[SevenNet-l3i5 (machine-learned potential)] Sr2RhNiSi2 [P-4m2]: average volume per atom = 24.7 A^3/atom
[DFT-PBEsol] Mg2SnTe4 [I-42m]: heat of formation = -0.47 eV per atom
[DFT (r2SCAN)] HfTi2Cr2N5 [R3m], +1.6% (0001) biaxial strain: net magnetization = 0.53 μ_B/atom
[MS0] ordered PbS0.5Se0.25Te0.25 [I-42m]: calculated electronic band gap = 0.42 eV
[DFT-PBEsol] MoAu5 [P-62m]: lowest optical phonon frequency at Γ (imaginary shown as negative) = 51.15 1/cm
[TPSS] La2Pt2Pd4B [I4/mmm], +2% (001) biaxial strain: density of states within about 0.2 eV of the Fermi energy = 0.497 states/eV per atom
[HSE06+D3] Ta2Se5 [Pmmn], -2% biaxial strain in the (001) plane: average volume per atom = 32.4 A^3/atom
[DFT (r2SCAN)] orthorhombic LaInO3 [Pnma], +1.2% biaxial strain in the (001) plane: directional harmonic mean hole mass ⟨1/m_h*⟩⁻¹ = 1.108 mₑ, E(ε) − E(0) = 2.652 meV atom⁻¹, direction-averaged in-plane stress σ_ip (positive for tension) = 2.656 GPa
[RS-DDH] C6H9BF3NO [P21/c]: calculated minimum direct band gap = 6.780 eV
[DFT (r2SCAN)] In6PAs5 [C222], +2% (100) biaxial strain: calculated electronic band gap = 0.00 eV
[rMS-RPBEl] Sn3S [Pmm2]: reflectance (589 nm) = 56.84 %, index of refraction at 589 nm = 2.859, extinction coefficient k at 589 nm = 3.407, index of refraction at 193 nm = 0.879, extinction coefficient k at 193 nm = 2.067
[PET-OMat-S (machine-learned potential)] RhNi7 [Fm-3m], -2.4% biaxial strain in the (001) plane: E(ε) − E(0) = 11.62 meV atom⁻¹, direction-averaged in-plane stress σ_ip (positive for tension) = -7.279 GPa
[DFT-PBEsol] AgCu [P21/m], -1.5% [001] uniaxial strain: average volume per atom = 14.0 A^3/atom
[DFT (LDA)] CoPt2Cu2 [P-3m1], +2.4% uniaxial strain along [0001]: density of states within about 0.2 eV of the Fermi energy = 0.805 states/eV per atom, spin polarization around the Fermi energy = -53.76 %, maximum local spin moment = 1.802 Bohr magnetons, orbital moment m_orb of the most strongly magnetic element = 0.107 Bohr magnetons
[revTPSS] Mg6Te5Se [C2/m], shear strain of +1.2% between the [001] and [010] directions: calculated minimum direct band gap = 0.762 eV
[WC] silver bifluoride [P63/mmc], +2.4% (0001) biaxial strain: directional harmonic mean hole mass ⟨1/m_h*⟩⁻¹ = 4.628 mₑ